monoclinic ZrO2 in P21/c, C on O's site next to Cl on O's site, charge -2, spin 1/2, on the O site with 4 Zr at a mean 2.21 Å and the O site with 3 Zr at a mean 2.09 Å, about C1 symmetry, nucleus: O with 4 Zr at 2.15 to 2.28 Å, 3.75 Å from the atom with the most spin | hybrid DFT (HSE06) | isotropic ¹⁷O hyperfine coupling a -0.69 MHz | axial ¹⁷O hyperfine coupling b (A∥ = a + 2b) -2.44 MHz | net spin on the atom (in its Voronoi cell) 0.024 electrons | net p spin on the atom (in its PAW sphere) 0.008 electrons
ordered Hf0.5Zr0.5O2 in Pc, Mn substitutional on Hf, polar orthorhombic phase, Hf and Zr in alternate (001) planes, charge -2, spin 5/2, about C1 symmetry, nucleus: O with 2 Zr at 1.97 to 2.07 Å and 1 Mn at 2.21 Å, 2.21 Å from the atom with the most spin, mean of 2 alike | r2SCAN on HSE06 geometries (remark: in a test radical the isotropic part was over 25% off the all-electron value) | isotropic ¹⁷O hyperfine coupling a -8.02 MHz | axial ¹⁷O hyperfine coupling b (A∥ = a + 2b) -1.14 MHz
monoclinic Ga2O3, Al-Li pair (Al_{Ga}–Li_{Ga}), charge 0, spin 1, on the Ga site with 4 O at a mean 1.84 Å and the Ga site with 6 O at a mean 2.00 Å, about C1 symmetry, nucleus: O with 2 Ga at 1.89 to 2.01 Å and 1 Li at 1.96 Å, with the most spin | DD-PBE0 on HSE06 geometries | isotropic ¹⁷O hyperfine coupling a -30.3 MHz | axial ¹⁷O hyperfine coupling b (A∥ = a + 2b) -63.7 MHz | quadrupole coupling eQVzz/h of ¹⁷O -12.6 MHz | net spin on the atom (in its Voronoi cell) 0.834 electrons
sapphire (Al2O3), Hf-Mg pair (Hf_{Al}–Mg_{Al}), charge +1, spin 1/2, about C1 symmetry, nucleus: O with 3 Al at 1.84 to 2.02 Å and 1 Mg at 2.36 Å, with the most spin | DD-PBE0 on HSE06 geometries | isotropic ¹⁷O hyperfine coupling a -57.0 MHz | axial ¹⁷O hyperfine coupling b (A∥ = a + 2b) -103 MHz | quadrupole coupling eQVzz/h of ¹⁷O -11.3 MHz | net spin on the atom (in its Voronoi cell) 0.653 electrons
monoclinic HfO2 in P21/c, C-Zr pair (C_{O}–Zr_{Hf}), charge -1, spin 1/2, on the O site with 4 Hf at a mean 2.20 Å, about C1 symmetry, nucleus: O with 3 Hf at 2.12 to 2.28 Å and 1 Zr at 2.29 Å, 2.69 Å from the atom with the most spin | PBEsol on HSE06 geometries (remark: this charge is never the stable one) | isotropic ¹⁷O hyperfine coupling a -14.7 MHz | axial ¹⁷O hyperfine coupling b (A∥ = a + 2b) -5.86 MHz | quadrupole coupling eQVzz/h of ¹⁷O -0.84 MHz | net spin on the atom (in its Voronoi cell) 0.040 electrons
alpha-quartz GeO2 in P3121, Al-F pair (Al_{Ge}–F_{O}), charge -1, spin 1/2, about C1 symmetry, nucleus: O with 2 Ge at 1.73 to 1.79 Å, 1.79 Å from the atom with the most spin, the lower in isotropic coupling's size of 2 such | PBEsol on HSE06 geometries (remark: this charge is never the stable one) | isotropic ¹⁷O hyperfine coupling a -59.0 MHz | axial ¹⁷O hyperfine coupling b (A∥ = a + 2b) -13.9 MHz | quadrupole coupling eQVzz/h of ¹⁷O -6.98 MHz | net spin on the atom (in its Voronoi cell) 0.088 electrons
α-quartz SiO2 in P3221, Sn-Na pair (Sn_{Si}–Na_{i}), charge 0, spin 1/2, about C1 symmetry, nucleus: O with 1 Si at 1.59 Å, 1 Sn at 2.03 Å and 1 Na at 2.34 Å, 2.03 Å from the atom with the most spin | DD-PBE0 on HSE06 geometries | isotropic ¹⁷O hyperfine coupling a -12.5 MHz | axial ¹⁷O hyperfine coupling b (A∥ = a + 2b) -3.36 MHz | quadrupole coupling eQVzz/h of ¹⁷O -4.63 MHz | net spin on the atom (in its Voronoi cell) 0.018 electrons
HfSiO4 in I41/amd, Ti on Hf's site next to a vacancy of O, charge +1, spin 1/2, about Cs symmetry, nucleus: O with 1 Si at 1.62 Å, 1 Hf at 2.09 Å and 1 Ti at 2.16 Å, 2.16 Å from the atom with the most spin, mean of 2 alike | PBEsol on HSE06 geometries | isotropic ¹⁷O hyperfine coupling a 1.46 MHz | axial ¹⁷O hyperfine coupling b (A∥ = a + 2b) -1.70 MHz | net spin on the atom (in its Voronoi cell) 0.009 electrons
cubic Y2O3 in Ia-3, Si on Y's site, charge 0, spin 1/2, on the Y site with 6 O at a mean 2.28 Å, about C1 symmetry, nucleus: O with 4 Y at 2.21 to 2.31 Å, 2.31 Å from the atom with the most spin | hybrid DFT (HSE06) (remark: this charge is never the stable one) | isotropic ¹⁷O hyperfine coupling a -10.8 MHz | axial ¹⁷O hyperfine coupling b (A∥ = a + 2b) -1.80 MHz | quadrupole coupling eQVzz/h of ¹⁷O -0.89 MHz | field-gradient asymmetry η 0.54 | net spin on the atom (in its Voronoi cell) 0.040 electrons | net s spin on the atom (in its PAW sphere) 0.001 electrons
zircon-type ZrSiO4, F-F pair (F_{O}–F_{O}), charge +1, spin 1/2, about C2 symmetry, nucleus: O with 1 Si at 1.63 Å and 2 Zr at 2.13 to 2.26 Å, 4.35 Å from the atom with the most spin, mean of 2 alike | hybrid DFT (HSE06) (remark: this charge is never the stable one) | isotropic ¹⁷O hyperfine coupling a -1.33 MHz | axial ¹⁷O hyperfine coupling b (A∥ = a + 2b) -0.16 MHz | quadrupole coupling eQVzz/h of ¹⁷O -2.75 MHz | field-gradient asymmetry η 0.84 | net spin on the atom (in its Voronoi cell) 0.001 electrons
rutile SnO2 in P42/mnm, Co substitutional on Sn, charge -1, spin 2, about D2h symmetry, nucleus: O with 2 Sn at 2.03 to 2.04 Å and 1 Co at 2.04 Å, 2.04 Å from the atom with the most spin, mean of 4 alike | PBEsol on HSE06 geometries | isotropic ¹⁷O hyperfine coupling a -15.3 MHz | axial ¹⁷O hyperfine coupling b (A∥ = a + 2b) -2.57 MHz | quadrupole coupling eQVzz/h of ¹⁷O 5.09 MHz | net spin on the atom (in its Voronoi cell) 0.147 electrons
ZnO, Mo substitutional on Zn, charge +2, spin 1, about C3v symmetry, nucleus: O with 3 Zn at 1.97 Å and 1 Mo at 2.19 Å, 2.19 Å from the atom with the most spin | hybrid DFT (HSE06) | isotropic ¹⁷O hyperfine coupling a 1.77 MHz | axial ¹⁷O hyperfine coupling b (A∥ = a + 2b) 1.39 MHz | quadrupole coupling eQVzz/h of ¹⁷O 0.26 MHz | field-gradient asymmetry η 0.00 | net spin on the atom (in its Voronoi cell) 0.034 electrons | net s spin on the atom (in its PAW sphere) -0.001 electrons
MgO, Ga-Na pair (Ga_{Mg}–Na_{Mg}), charge -1, spin 1/2, about C2v symmetry, nucleus: O with 5 Mg at 2.05 to 2.12 Å and 1 Ga at 2.19 Å, 2.19 Å from the atom with the most spin, mean of 2 alike | r2SCAN on HSE06 geometries (remark: this charge is never the stable one; in a test radical the isotropic part was over 25% off the all-electron value) | isotropic ¹⁷O hyperfine coupling a -121 MHz | axial ¹⁷O hyperfine coupling b (A∥ = a + 2b) -10.3 MHz
tetragonal SrTiO3, Tc substitutional on Ti, charge 0, spin 3/2, about C1 symmetry, nucleus: O with 2 Ti at 1.88 to 2.04 Å and 2 Sr at 2.66 to 2.70 Å, 4.4 Å from the atom with the most spin | hybrid DFT (HSE06) (remark: some of the distortion may be the host's own) | isotropic ¹⁷O hyperfine coupling a -0.22 MHz | axial ¹⁷O hyperfine coupling b (A∥ = a + 2b) -0.37 MHz | quadrupole coupling eQVzz/h of ¹⁷O -1.03 MHz | field-gradient asymmetry η 0.20 | net spin on the atom (in its Voronoi cell) 0.005 electrons | net p spin on the atom (in its PAW sphere) 0.004 electrons